[PBE+rVV10L] Fe2AsI [P4mm], two-dimensional structure, 2 layers: near-Fermi-level density of states (DOS, window half-width ≈ 0.2 eV) = 0.615 states/eV per atom, spin polarisation of the electronic states near the Fermi level = 6.65 %, largest local spin magnetic moment μ_spin = 2.449 μ_B
[PBE+D3(BJ)] MgCu2SnSe4 [C2/m], (100) slab, 19.0 Å film: near-Fermi-level density of states (DOS, window half-width ≈ 0.2 eV) = 0.321 states/eV per atom
[PBE+D3] AlB2N2P [Imm2], (100) surface, 4.0 Å film: near-Fermi-level density of states (DOS, window half-width ≈ 0.2 eV) = 0.218 states/eV per atom
[LDA] TiNb2CN2 [P-3m1], (10-10) slab, 8.1 Å film: near-Fermi-level density of states (DOS, window half-width ≈ 0.2 eV) = 0.534 states/eV per atom